{"formula": "Zr₂HfCN₂", "sg": "I4/mmm", "case": "in the unit cell of Ti₂HfCN₂", "xc": "DFT-PBEsol", "room-temperature resistivity [uOhm cm]": 7.8}
{"formula": "rock salt PbSe", "sg": "Fm3̄m", "case": "-2% uniaxial strain parallel to [001]", "xc": "DFT-PBEsol", "lowest zone-centre optic mode frequency (negative when imaginary) [1/cm]": 49.63}
{"formula": "HfTaC₂", "sg": "P4/mmm", "xc": "DFT-r2SCAN", "elastic constant C13 [GPa]": 120.6, "elastic constant C33 [GPa]": 646.2, "elastic constant C44 [GPa]": 202.6, "VRH Poisson's ratio": 0.197, "aggregate compressional wave velocity VP [km/s]": 6.561, "transverse wave speed cT in a polycrystalline solid [km/s]": 4.030}
{"formula": "NbMo", "sg": "Pm3̄m", "xc": "DFT-PBEsol", "DOS within ~0.2 eV of EF [states/eV per atom]": 0.581, "direction-averaged Drude plasma frequency [eV]": 8.511, "direction-averaged ρλ [10⁻¹⁶ Ω m²]": 6.224}